DFT results

* the gas-phase addition VOCl3 + BCl3 → V(BCl2O)Cl4: ωB97X-D3(BJ) B–Cl distance in the product (broken bond) 3.44 angstrom, product Mayer bond order for the broken boron–chlorine bond 0.00, r(V–Cl) for the bond formed in the product 2.16 angstrom, Mayer bond order of the new V-Cl bond in the product 1.14, r(B–O) for the bond formed in the product 1.35 angstrom, Mayer bond order of the new B-O bond in the product 1.23
* transition state for gas-phase ligand exchange between MoO2Cl2 and BBr3 to give MoO2BrCl and BBr2Cl, elementary reaction 2 of 2 in the spin-singlet route: ωB97X-D3(BJ) B–Cl separation for the bond created by the reaction 1.84 angstrom, Mayer bond order of the B–Cl bond formed in the reaction 0.99